AlLiO₆PbSn [R3] / HSE12+SOC (remark: doubtful: it includes the strain energy of another functional's geometry) / energy relative to the composition-weighted average of LiAlPb₂O₆ and LiAlSn₂O₆ in their R3 forms: -3.702 meV/atom
As₃Be₄K [P4/mmm] / MACE-MPA-0+D3(BJ) (machine-learned potential) / bulk modulus B0: 66 GPa
InLi₂Pt [P4/mmm] / PBEsol / elastic tensor component C13: 49.46 GPa / elastic tensor component C33: 62.06 GPa / elastic tensor component C44: 42.07 GPa / Drude ħω_p (rms average over x, y and z): 6.871 eV / bare in-plane plasma frequency ωp,ab: 7.276 eV / free-carrier plasma energy in the c direction: 5.979 eV
AgAlS₃SnTe [P1] / r2SCAN / me*: 0.26 m_0